First-principles data

According to HSE06@PBE, the (110) surface of tetragonal SiS2 in I-42d (8.0 Å film) has a CBM depth below vacuum of 4.06 eV. According to PET-OMat-S (machine-learned potential), the (1 0 0) facet of Zn3Ge in I4/mmm (4.0 Å film) has a surface formation energy of 0.62 J/m2. At the PBEsol level, In3Ga2AlAs3N3 in P3m1 shows a mass density of 5.737 g/cm3, a mean nearest-neighbour (NN) spacing of 2.158 Å, an a-axis length of 3.720 Å, a unit-cell edge length c of 37.55 Å, a mean nearest-neighbour (NN) distance of arsenic for a coordination number of 4 of 2.460 Å and a mean nearest-neighbour (NN) distance of nitrogen for a coordination number of 4 of 2.169 Å. According to PBE+D3(BJ), RbLaCl4 in R-3m has an elastic stiffness c33 of 29.97 GPa and an elastic stiffness c44 of 13.17 GPa. At the GLLB-SC level, Ge3Si3N8 in P-6 shows a calculated band gap of 4.94 eV. According to r2SCAN, the (10-10) surface of 2H-SiC in P63mc (13.4 Å film, hydrogen-capped) has an E_surf with the bulk solid and H2 molecules as reference states of 0.014 J/m2. At the PBEsol level, the (111) surface of L12 Fe3Ga in Pm-3m (8.3 Å film) shows a surface formation energy of 2.20 J/m2. According to PBE, a neutral Si vacancy (site 1 of 4) in Sn2Si4C5Ge in P3m1 (36-atom cell) has a maximum host-atom displacement of 0.390 Å. According to LDA, the (11-20) facet of wurtzite aluminum phosphide (17.4 Å film) has a calculated minimum direct band gap of 1.721 eV. Experimentally, bulk AlP (cubic, F-43m) has a smallest direct gap of 3.6 eV (4.2 K, at Γ point). According to SevenNet-0 (machine-learned potential), AgGaAsBr in Cc has a cell volume per atom of 27.8 Å3/atom. At the revPBE level, B_Si in Ge2SiN4 in I-42d (1 in 4) shows a cell spin magnetic moment of 1 Bohr magnetons and a largest single-site spin moment (m_max) of 0.047 Bohr magnetons. According to PBE0@PBE, the (0001) surface of alpha-quartz GeO2 in P3221 (7.6 Å film) has a calculated minimum direct band gap of 5.401 eV. As measured, bulk GeO2 (hexagonal, quartz type, P3121) has a band gap of 6.6 eV. According to PBE+D3(BJ), B substituting for C (site 4 of 4) in Si2C3 in I-4m2 (1 in 30) (remark: doubtful: it includes the strain energy of another functional's geometry) has a substitution energy of 2.53 eV. At the PBE level, Ga_Al in fluorite-type platinum dialuminide (1 in 16) shows an a-axis length of 5.947 Å, a mean dopant-site bond length (CN = 4) of 2.595 Å and a relative variation of the volume per atom of 0.107 %. According to r2SCAN, Ta substituting for Zr in ZrAl3 in C2/m (1 in 8) has a DOS near EF (about ±0.4 eV) of 0.263 states/eV per atom. At the HSE06@PBE level, the (11-20) surface of Sn2SeTe in R-3m (8.7 Å film) shows a calculated minimum direct band gap of 1.142 eV.